{"formula": "Tl4InBr5", "sg": "I4/m, tetragonal", "case": "(100)-oriented surface, 20.7 Å slab", "xc": "r2SCAN+rVV10", "ionization potential [eV]": 5.40}